{"compound": "Rh(CH2CHCH2)3* → Rh(CH2CHCH2)2(CH2CHCH)* + H* on Rh(111) precovered with 3.8 NH/nm²", "system": "in-plane cell area 1.57 nm²", "method": "harmonic transition-state theory on r²SCAN+rVV10//rev-vdW-DF2", "remark": "the same calculation in rev-vdW-DF2 missed its lab check on clean surfaces' barriers; any barrier to entering the layer is left out; the slab's lower magnetic state isn't used; may be too fast, as any rise to the separated fragments isn't counted", "log10 of the reaction probability per collision from the gas (300 °C, if the layer doesn't block it)": 0.0}
{"compound": "reaction Ru(dmbd)(CO)3* → Ru(CO)3* + dmbd* on Ru(0001) precovered with 0.6 dmbd per nm²", "system": "1.59 nm² cell, dmbd: 2,3-dimethylbutadiene", "method": "harmonic transition-state theory on optB88-vdW//rev-vdW-DF2", "remark": "the same calculation in rev-vdW-DF2 missed its lab check on clean surfaces' barriers; DFT didn't follow the whole path; may be too fast, as any rise to the separated fragments isn't counted", "log10 of the reaction probability per collision from the gas (300 °C, if the layer doesn't block it)": 0.0}
{"compound": "MoOCl4* → MoCl4* + O* on Mo(110) precovered with 3.6 C2H5/nm²", "system": "in-plane cell area 1.12 nm²", "method": "harmonic transition-state theory on RPBE//rev-vdW-DF2", "remark": "the barrier may be too high, as the path starts above the reactants' lowest state; the layer rearranges into a higher form than its reference, and a lower one may exist; may be too fast, as any rise to the separated fragments isn't counted", "log10 of the reaction probability per collision from the gas (300 °C, if the layer doesn't block it)": 0.0}
{"compound": "reaction Ir(EtCp)(cod)* → Ir(cyclo[C(CHCH3)CHCHCHCH])(cod)* + H* on Ir(111) precovered with 7.4 O per nm²", "system": "1.61 nm² cell, cod: 1,5-cyclooctadiene", "method": "harmonic transition-state theory on r²SCAN+rVV10//rev-vdW-DF2", "remark": "the same calculation in rev-vdW-DF2 missed its lab check on clean surfaces' barriers; may be too fast, as any rise to the separated fragments isn't counted", "log10 of the reaction probability per collision from the gas (300 °C, if the layer doesn't block it)": -1.5}